(111) surface of iridium with 25% of its fcc hollows occupied by oxygen in a 2×2 superstructure, surface Ir atom (bonded to 9 Ir, and to I of the adsorbate; 1.2 Å below the adsorbate-free surface's top heavy atom; one of 2 alike) beside reacted SiH2I2 (split into HISi (on Ir and O), OH (with O from the slab, with no bond to the surface) and I (on Ir)), adsorbate coverage of 0.98 per nm² | PBEsol ΔSCF on r2SCAN+rVV10 geometries (remark: its lab check passed, but had no case like this; other products may be lower) | core-level Ir 4f7/2 binding energy (from the Fermi level, calibrated to one measured line) 60.34 eV | core-level Ir 4f7/2 binding-energy shift (relative to the substrate's own line) -0.47 eV